β-Si3N4(0001) with surface densities of 6.0 nm⁻² for NH2 and 6.0 nm⁻² for NH, band of the antisymmetric N-H stretch of weakly hydrogen-bonded NH2 bonded to Si (3 modes per cell) at the reacting site before the step N-H* + Ru(EtCp)(dmpd) → N-Ru(EtCp)* + Hdmpd (dmpd = 2,4-dimethylpentadienyl), 1.5 nm² surface cell by PBEsol (remark: not checked against measurements; rough, from few k-points) -> absolute IR intensity A per cell (E ∥ surface, both directions summed) 110 km/mol
CoSi2(111) (bare, Si-Co-Si termination), surface Co atom (bonded to 7 Si, and to In of the adsorbate; 0.6 Å below the adsorbate-free surface's top heavy atom; one of 3 alike) beside reacted InMe3 (split into CH3In (on Co and Si), CH3 (on Co and Si) and CH3 (on Si)), surface coverage 0.91 nm⁻² by r²SCAN ΔSCF on r²SCAN+rVV10 geometries (remark: its lab check passed, but had no case like this; other products may be lower) -> binding energy offset of the cobalt 2p3/2 photoemission peak from the substrate's own peak -0.21 eV, Co 2p3/2 initial-state shift vs. the substrate line -0.08 eV, final-state contribution to the Co 2p3/2 core-level shift relative to the substrate peak -0.13 eV
Ir(111) (clean surface), ordered monolayer of the sulfonic acid C4H10O3S (R-SO3H → RSO3* + ½ H2, R = butyl), 3.93 × 10¹⁴ molecules/cm², 1 per cell by optB88-vdW on rev-vdW-DF2 geometries (remark: this kind of calculation missed its lab check; such changes were mostly too negative; noisy by about 0.05 eV) -> work function difference (coated minus uncoated) -0.47 eV
reaction Ti(N(CH3)2)2Cl2* → Ti(N(CH3)2)2Cl* + Cl* on Si/Ti-terminated C54-TiSi2(131) (axes a < b < c) by harmonic transition-state theory on rev-vdW-DF2 (remark: this method missed its lab check on barriers; the saddle has no imaginary mode on a rigid slab; it probably has a faster way to split) -> 200 °C forward rate constant, log10(k/s⁻¹) 7.9, 300 °C forward rate constant, log10(k/s⁻¹) 8.9, 400 °C forward rate constant, log10(k/s⁻¹) 9.6, log10 k_b (s⁻¹ per site, unit coverages) at 300 °C -0.6, common logarithm of the reaction probability per molecule striking the surface from the gas at 300 °C 0.0